DFT results

CoPdSi2 (space group P2_1, No. 4), biaxially strained by -1.5% in the (001) plane by PBEsol -> theoretical E_gap 0.00 eV
AlAu6GaH12 (space group R-3m, No. 166) by PBEsol -> cell volume per atom 13.2 Å³ per atom
tetragonal perovskite lead titanium oxide by PBE -> low-frequency dielectric constant 32.9 [experimental value: static permittivity 200 (ceramic, approximate)]
Co5Fe3 (space group Pmm2, No. 25), +1.5% uniaxial deformation along [001], cell otherwise fixed by PBE -> DOS near E_F (about ±0.2 eV) 0.868 states/eV per atom, electron spin polarization in an energy window around E_F -64.56 %, maximum local spin moment 2.770 μB, energy difference ΔE with respect to the unstrained lattice 2.779 meV atom⁻¹, axial stress under uniaxial loading (tensile positive) 5.143 GPa
HfO6Pb2Sn (space group P4/mmm, No. 123), at 10 GPa by PET-OMAD-S (machine-learned potential) -> cell volume per atom 13.0 Å³ per atom
HoIn2Ni9 (space group P4/mbm, No. 127) by PBE -> cell volume per atom 13.6 Å³ per atom
2H-zinc(II) selenide, biaxially strained by -1% in the (0001) plane by HSE06@PBE -> theoretical minimum direct band gap 2.444 eV [experimental value: unstrained ZnSe (wurtzite, P63mc): band gap 2.8 eV (300 K, direct)]
Mn5Ni10In4Sb (space group R-3m) by PBE -> lattice parameter along the a axis 4.277 angstrom, c-axis length 52.36 angstrom
HfZrCN (space group P4/mmm) by WC -> DOS near E_F (about ±0.2 eV) 0.228 states/eV per atom, Fermi velocity averaged over the Fermi surface 8.716 10⁵ m/s
Ca3Pb (space group Pm-3m, No. 221), -0.8% uniaxial strain parallel to [001] by AM05 (remark: doubtful) -> DOS near E_F (about ±0.2 eV) 0.290 states/eV per atom
YSc2InN4 (space group Cmme) by PBE -> cell volume per atom 12.8 Å³ per atom
Ge2PbSi7 (space group R3m, No. 160) by PET-OMat-S (machine-learned potential) -> formation energy per atom 0.16 eV atom⁻¹
stannite Cu2HgSe4Sn, +4.5% uniaxial strain parallel to [001] by r2SCAN0 -> theoretical E_gap 1.09 eV [experimental value: unstrained Cu2HgSe4Sn (stannite, I-42m): band gap 0.17 eV (300 K, direct)]
tantalum digermanide (space group I4/mmm, No. 139), at 9 GPa by PBEsol -> lattice parameter along the a axis 2.759 angstrom, c-axis length 12.85 angstrom, crystal density 11.08 g/cm3, mean NN distance 2.759 angstrom, average Ge-site bond length (12 nearest neighbors) 2.879 angstrom [experimental value: TaGe2 (CrSi2 type, P6222) at ambient pressure: density 11.392 g/cm³ (X-ray density)]
Cd3Mg3SSe5 (space group P3m1, No. 156) by WC -> theoretical E_gap 1.27 eV
In4SSeTe2 (space group P3m1, No. 156), P3m1 atomic arrangement with 25% mixed pairs by PBE0@PBE -> theoretical E_gap 0.57 eV